Computed values

| compound | symmetry | case | functional | remark | specific surface energy [J/m^2] |
|---|---|---|---|---|---|
| orthorhombic Cu5AuPt6(001) surface | Immm | 11.6 Å thick film | DFT (PBEsol) | - | 2.18 |
| orthorhombic In3YMg2(100) surface | Cmmm | 9.0 Å thick film | HSE06 hybrid DFT | doubtful: it includes the strain energy of another functional's geometry | 0.86 |
| hexagonal FeTaB4(11-20) surface | P6/mmm | 9.3 Å thick film | HSE06 hybrid DFT | doubtful: it includes the strain energy of another functional's geometry | 3.05 |
| tetragonal Sn2V(100) surface | I4/mcm | 10.0 Å thick film | HSE12s | doubtful: it includes the strain energy of another functional's geometry | 1.56 |